polar orthorhombic HfO2 (space group 29) with cation-site Mg at 3.12% and compensating O vacancies on 1.56% of the O sublattice ((001) film, equibiaxial strain -2%, one SQS realization (Hf31MgO63), lowest unconstrained path found for polarization switching in 32 f.u.) was studied in r2SCAN+rVV10, where its volume per cation site (at the transition state) equals 32.30 Å³ and its calculated band gap (at the transition state) equals 4.42 eV.